DFT-HSE06 gives a Ge dangling bond (backed by two Si and one Ge) near the interface of SiO2 on relaxed Si0.5Ge0.5(001) (1.4 Å into the Si0.5Ge0.5 from interface 1) (remark: one site in one model; this method failed its lab check on Si and SiC) a vertical level above valence band of Si0.5Ge0.5 (charge 0 to -1) of 0.97 eV, a relaxation energy after the vertical transition (charge 0 to -1) of 0.36 eV, a vertical level above valence band of Si0.5Ge0.5 (charge -1 to 0) of 0.16 eV, a relaxation energy after the vertical transition (charge -1 to 0) of 0.45 eV and a mass-weighted displacement ΔQ between the charge states (0/-1) of 4.6 amu^½ Å.
DFT-HSE06 gives a Si vacancy near the interface of coherently strained Si<sub>0.5</sub>Ge<sub>0.5</sub> on a Si(001) substrate (d = 3.4 Å into Si from interface 1, 4 bonded Si neighbours) (remark: one site in one model; one charge is only metastable; this method missed its lab check) a vertical level above valence band of Si0.5Ge0.5 (charge +1 to 0) of -0.15 eV, a relaxation energy after the vertical transition (charge +1 to 0) of 0.16 eV and a mass-weighted displacement ΔQ between the charge states (+1/0) of 7.5 amu^½ Å.